Calculated properties

PBEsol predicts that ordered Ga<sub>0.625</sub>Al<sub>0.375</sub>P<sub>0.75</sub>As<sub>0.25</sub> in Cm has an average volume per atom of 21 Å^3/atom.

r2SCAN predicts that Ti<sub>4</sub>Au in Fmmm has a density ρ of 7.499 g/cm³, a mean NN distance of 2.846 Å, a lattice parameter a of 4.185 Å, a unit-cell parameter b of 4.188 Å, a c-axis length of 19.63 Å and a mean Ti-site bond distance (CN = 14) of 3.051 Å.